Simulation summary

a free-standing (001) film of 6 cation layers cut from monoclinic (P21/c) ZrO2 (2×1 cell, bare, doped with 1 Al for Zr and 1 F for O per 54 Å² cell, dopants in the second cation layer) was studied in r²SCAN+rVV10 (remark: this method missed its lab check), where its Al segregation energy with respect to the middle of the slab (negative values favor segregation) equals -0.615 eV per Al.
a t-HfO2 (101) slab in vacuum (P42/nmc, 6 cation layers) (indexed on a 3.6 × 3.6 × 5.2 Å cell, with 2 H2O taken up on each face, doped with 2 Al for Hf and 1 O vacancy per 45 Å² cell, dopants in the outermost cation layer at the face with the lower vacuum level before doping) was studied in r²SCAN on r²SCAN+rVV10 geometries (remark: the same calculation in r2SCAN+rVV10 missed its lab check; includes the doped film's leaving its phase), where its Al segregation energy with respect to the middle of the slab (negative values favor segregation) equals -0.581 eV per Al.
a free-standing (101) film of 6 cation layers cut from anatase (I41/amd) TiO2 (2×1 cell, bare, doped with 1 Al for Ti and 1 F for O per 39 Å² cell, dopants in the second cation layer) was studied in r²SCAN+rVV10 (remark: this method missed its lab check), where its Al segregation energy with respect to the middle of the slab (negative values favor segregation) equals -0.050 eV per Al.